MACE-MPA-0 (machine-learned potential) run on Al8C3N4 (R-3m), oxygen at the nitrogen position (ON) (site 2 of 2), substituted fraction x = 1/12 finished: ΔE_sub = -1.38 eV
MACE-MPA-0 (machine-learned potential) run on MnCo2CuN (P2/m), zinc at the copper position (ZnCu), substituted fraction x = 1/6 finished: ΔE_sub = -0.54 eV
r²SCAN+D3(BJ)-ATM run on WN2 (Fd-3m), vanadium at the tungsten position, doped with 12.5% vanadium (remark: doubtful) finished: net spin magnetisation per cell = 0.001 Bohr magnetons, largest single-site spin moment (m_max) = 0.000 Bohr magnetons
LAK run on C15 NbCr2 (Fd-3m), Cu substituting for Cr, 1 in 16 (remark: doubtful: it includes the strain energy of another functional's geometry) finished: ΔE_sub = 0.19 eV
HSE06 run on stannite Cu2HgSnS4, lead at the copper position (PbCu), substituted fraction x = 1/8 (remark: doubtful: it includes the strain energy of another functional's geometry) finished: ΔE_sub = 1.87 eV
r2SCAN run on CaFeB (P4/nmm), neutral Ca interstitial, 24-atom cell finished: largest displacement magnitude among host-lattice atoms = 0.283 angstrom
PBEsol run on Nb3WSi2C6 (P3m1), tin at the silicon position (SnSi) (site 1 of 2), substituted fraction x = 1/6 finished: ΔE_sub = 1.31 eV
r2SCAN run on Cs2K2HgSb2 (11-20) surface (R-3m), 12.2 Å thick layer finished: E_vac − E_VBM = 2.80 eV
HSE06 run on Na2Li2IrO4 (001) surface (C2/m), 12.0 Å thick layer (remark: doubtful: a missing or small moment may come from starting with too little spin, or none) finished: E_vac − EF = 3.28 eV
LDA run on Sc2SnO2 (I4/mmm) finished: bulk modulus B0 = 85 GPa
r²SCAN+rVV10 run on α-PbO (P4/nmm), molybdenum at the lead position (MoPb), substituted fraction x = 1/16 finished: net spin magnetisation per cell = 2 Bohr magnetons
PBEsol+DMFT run on Sc3Rh2, (0001) film, about 11 Å thick finished: largest persistent d-electron local moment in the paramagnet = 0.000 Bohr magnetons, largest instantaneous d-shell moment m_inst = 1.169 Bohr magnetons, effective mass enhancement = 1.007